DFT results

cubic GaAs, O(As) center, chemical potentials referenced to the elemental phases by r2SCAN with HSE06 band edges (remark: not checked against measurements) => defect formation energy with EF halfway between the VBM and CBM -0.29 eV, stable charge state q at midgap EF 1 e
YBi2Cu2O4Se2 (space group I4/mmm), r2SCAN structure by LAK => ballistic-limit conductance per cross-sectional area, current crossing the (001) plane 0.0210 ×10¹⁵ S/m², ballistic-limit conductance per cross-sectional area, current crossing the (100) plane 0.200 ×10¹⁵ S/m², ballistic-limit conductance per cross-sectional area, current crossing the (110) plane 0.185 ×10¹⁵ S/m², ballistic-limit conductance per cross-sectional area, current crossing the (101) plane 0.198 ×10¹⁵ S/m², ballistic-limit conductance per cross-sectional area, current crossing the (111) plane 0.184 ×10¹⁵ S/m²
AlMe2Cl adsorbed on bare monoclinic WO3(001), molecular adsorption, coverage 0.92 nm⁻² by ωB97M-V//r2SCAN+rVV10 (remark: not checked against measurements; counts from the monomer, though the vapour can be largely dimers; at best metastable, as a reacted form is lower in r2SCAN+rVV10) => electronic adsorption energy ΔE_ads, exothermic negative -1.66 eV
SiGe (F-43m) at a substitutional In doping level of 2.2×10²⁰ cm⁻³ (Ge-site dopant fraction x = 0.926%), ordered alloy phase, periodic dopants in the neutral charge state, undoped r2SCAN lattice vectors, spin-orbit effects omitted by TASK on r2SCAN geometries (remark: the same calculation in HSE06 missed its lab check) => optical effective mass m*_opt (undoped host, rigid bands, same hole concentration) 0.264 m0, unscreened plasma energy Ep for an equal density of holes in the frozen band structure of the undoped crystal 1.07 eV
gas-phase dissociation Ru(CO)3(tBu-dad) → Ru(CO)3 + tBu-dad, tBu-dad: 1,4-di-tert-butyl-1,4-diazabutadiene by ωB97M-V//ωB97X-D3(BJ) (remark: not checked against measurements) => ΔE_diss(0 K) 2.44 eV
zinc-blende AlAs, Sb(As) center, zero net charge by r2SCAN + T-matrix and Boltzmann transport (remark: this method missed its lab check) => κph (T = 300 K, n_def = 1 × 10¹⁷ cm⁻³) 100 W/m-K, lattice thermal conductivity at 300 K for a defect concentration of 1 × 10¹⁸ cm⁻³ 98.8 W/m-K, 300 K lattice thermal conductivity at a defect density of 1E19 cm-3 87.1 W/m-K, κL at 300 K with 1 × 10²⁰ defects/cm³ 50.9 W/m-K, phonon thermal conductivity at 300 K and a defect density of 1 × 10²¹ cm⁻³ 21.2 W/m-K
nickel silicide (NiSi2) (space group Fm-3m), free-standing (111) nanofilm (thickness 0.62 nm), 6-atomic-layer slab, both surfaces Si-terminated, unrelaxed spacing of 0.78 Å to the subsurface Ni layer, ordered F adlayer (8 atoms/nm²) on the top surface, T = 300 K, transport along [10-1] by r2SCAN (remark: not checked against measurements; for the clean film: a slightly lower magnetic state may exist) => ballistic conductance relative to the clean film along the same crystal direction 1.11
amorphous InGaZnO4 with 6.9 OH groups/nm², Al atom (bonded to 3 Cl, and to O of the surface) of intact adsorbed AlCl3, coverage 0.86 × 10¹⁴ cm⁻² by HSE06 ΔSCF on r2SCAN+rVV10 geometries (remark: its lab check passed, but had no case like this; one small patch, and a learned potential made the glass; the surface is metastable, as it has a lower form; its calibration, in a metal, may not carry over; a bond of the surface opens) => Al 2p3/2 core-level binding energy (CLBE, from the surface's pre-adsorption vacuum level, aligned to one measured peak) 79.47 eV
amorphous SiO2 with 4.1 OH/nm², full inhibitor layer of tris(dimethylamino)(methyl)silane (bound by SiMe(NMe2)3 + H* → SiC5H15N2* + C2H7N), lateral cell area 1.45 nm², 1.4 molecules per square nanometre by optB88-vdW//r2SCAN+rVV10 (remark: r2SCAN+rVV10 missed its lab check on layers' densities and losses; one patch of a glass that a learned potential made; the slab has a lower form) => mean ΔEr per molecule -1.50 eV, ΔE_rxn for re-adsorbing the most weakly bound molecule -1.48 eV
bare Mo(110) surface, ordered monolayer of the thiol C18H38S (R-SH → RS* + ½ H2, R = octadecyl), 3.58 molecules/nm², 1 per cell by rev-vdW-DF2 (remark: this kind of calculation missed its lab check) => monolayer thickness (top atom of the uncoated surface to top atom of the molecules, excluding H) 16.9 Å
the gas-phase reaction SiCl3(NHiPr) → SiHCl3 + HN=CMe2 by transition-state theory on PBE0-D3(BJ) (remark: not checked against measurements) => decadic logarithm of k∞ in s⁻¹ at a temperature of 200 °C -17.2, decadic logarithm of k∞ in s⁻¹ at a temperature of 300 °C -12.0, decadic logarithm of k∞ in s⁻¹ at a temperature of 400 °C -8.3
hexagonal GeO2, V(Ge) center, charge -1, spin 1/2, about C1 symmetry, nucleus: Ge with 4 O at 1.73 to 1.74 Å, 4.42 Å from the atom with the most spin by r2SCAN on HSE06 geometries (remark: this charge is never the stable one; the sign means little, as η is near 1) => germanium-73 quadrupole coupling constant (QCC) 7.47 MHz
hafnium copper antimonide (Hf2CuSb3) (space group P-4m2), DFT-r2SCAN optimised crystal structure by r2SCAN + Boltzmann transport with a constant mean free path (remark: this method missed its lab check; a component's sign depends on the scattering that is assumed; the bands' parts of the mean Hall coefficient nearly cancel, so unequal scattering could change even its sign; so anisotropic that a polycrystal's value can lie far from the mean) => ordinary Hall coefficient for B ∥ a and ωcτ ≪ 1 at 295 K (RH < 0 for electrons) -1.29 ×10⁻¹⁰ m³/C, normal Hall coefficient at 295 K in a weak magnetic field parallel to c (negative for n-type conduction) 2.95 ×10⁻¹⁰ m³/C, ordinary ⟨RH⟩ (295 K, B → 0, orientation average) 0.126 ×10⁻¹⁰ m³/C
gas-phase dissociative ionization e⁻ + SnMe2(OMe) → SnMe2⁺ + OCH3 + 2 e⁻ by ωB97M-V//ωB97X-D3(BJ) (remark: not checked against measurements) => reaction threshold energy from thermochemistry at 0 K 9.85 eV
HfO2:(Gd,Nb) in the polar Pca2₁ phase, on 12.5% and 12.5% of cation sites respectively, 0 GPa, one Hf24Gd4Nb4O64 quasirandom supercell, spatially uniform +P to −P switching, tetragonal pathway by PBEsol (remark: the same calculation in r2SCAN+rVV10 missed its lab check; real films switch at far lower fields) => forward-switching intrinsic Ec, from the steepest gradient of the energy–polarization path 9.4 MV/cm, intrinsic Ec from the steepest slope of the path (backward) 11.9 MV/cm
4H-SiC, Ti(Si) center, 4H polytype, charge -1, spin 1/2, on the quasi-cubic site of Si, about C1 symmetry, nucleus: Ti with 4 C at 2.02 to 2.12 Å, part of the defect and with the most spin by DD-PBE0 on HSE06 geometries (remark: not checked against measurements; not fully relaxed; sensitive to the k-mesh) => ⁴⁷Ti quadrupolar coupling constant 27.6 MHz
hydrogen interstitial defect in amorphous In-Ga-Zn oxide of metal composition In:Ga:Zn = 2:2:1, model 8 (168 atoms/cell) by HISS + transition-state theory with r2SCAN prefactors (remark: a learned potential made the glass; the activation energy is too high, to judge by measurements) => log10 of the defect diffusion coefficient in cm²/s for charge state +1 at 100 °C -18.9, log10 of the defect diffusion coefficient in cm²/s for charge state +1 at 200 °C -15.1, log10 of the defect diffusion coefficient in cm²/s for charge state +1 at 300 °C -12.5, log10 of the defect diffusion coefficient in cm²/s for charge state +1 at 400 °C -10.8
insertion Al(CH3)2Cl(g) + SiH2(g) → Al(SiH2CH3)(CH3)Cl(g) by ωB97X-D3(BJ) => Hirshfeld charge of the aluminum atom in the product 0.47 e, Hirshfeld charge of the silicon atom in the product 0.15 e
Ga2O3 with an amorphous structure, Ga atom (neighbours O at 1.76, 1.85 and 1.90 Å; H at 1.56 Å; nearest metal Ga at 3.10 Å; 1.56 Å from the defect) at an O vacancy holding two H (charge +2; as one H on metal and a hydroxyl; the missing O was bonded to 4 Ga; nearest metals Ga at 1.8 Å, Ga at 2.1 Å, Ga at 2.2 Å, Ga at 2.4 Å and Ga at 3.3 Å) by LAK ΔSCF on r2SCAN geometries (remark: not checked against measurements; a learned potential made the glass; without the cell's charged background, about 0.2 eV higher per unit of positive charge) => Ga 2p core-level binding energy shift relative to the Ga average in the defect-free film -0.06 eV
clean W(110) surface, N atom (bonded to O, and to 3 W of the surface) of intact adsorbed NO, coverage 0.88 × 10¹⁴ cm⁻² by r2SCAN ΔSCF on r2SCAN+rVV10 geometries (remark: its lab check passed, but had no case like this; at best metastable, as a reacted form is lower) => nitrogen 1s electron binding energy below the Fermi level after calibration against a single experimental peak 398.22 eV
dissociation of adsorbed PH into adsorbed H and P on Ir(111) by optB88-vdW//rev-vdW-DF2 (remark: not checked against measurements) => reaction energy relative to isolated adsorbed species, without coadsorbate interactions -0.58 eV
splitting of adsorbed RhCl into rhodium and chlorine adatoms on the (211) face of rhodium already covered with 7.5 oxygen atoms per square nanometer, A = 1.07 nm² by rev-vdW-DF2 (remark: this method missed its lab check on clean surfaces' barriers; the barrier may be far too high, as the path may not begin at the reactant's lowest pose; the surface itself rearranges; the layer rearranges into a higher form than its reference, and a lower one may exist) => reverse reaction barrier with respect to separately adsorbed products 0.51 eV, coverage-induced shift of the transition-state energy from its clean-surface value, both relative to the gas phase 1.19 eV
Mo3Al intermetallic (space group Pm-3n), H(i) center, alternative low-energy configuration, H coordinated to 3 Mo and 1 Al, 1.70 Å from the closest Mo site of the defect-free lattice by r2SCAN => partial charge on hydrogen from Bader analysis -0.68 e, volume of the H atom's Bader basin 4.2 Å³
Ruddlesden-Popper Sr5Ti4O13, (001) film clamped to the lattice of SrMoO3, space group Cmc21, the ideal Ruddlesden-Popper cell's axes a ≤ b by PBEsol on r2SCAN+rVV10 geometries (remark: this method missed its lab check) => a-axis high-frequency permittivity ε∞ 5.55, ε∞ along b 5.55, optical-frequency dielectric constant for E ∥ c 5.60